Task: estimate the TASK on r2SCAN geometries result for α-Ga2O3 (R-3c) with a 3.12% Ta fraction on the Ga sublattice (1.3×10²¹ cm⁻³) (periodic neutral dopants, r2SCAN lattice of the undoped material, dopant site symmetry 1, SOC not included) (remark: not checked against measurements; another form is close in energy, and other methods may prefer it; one dopant per cell can't show mixed charge states; dopant states pin the Fermi level, so the carrier count is an estimate).
Answer: free-electron density normalized to the dopant density (n/N_dop) 0.59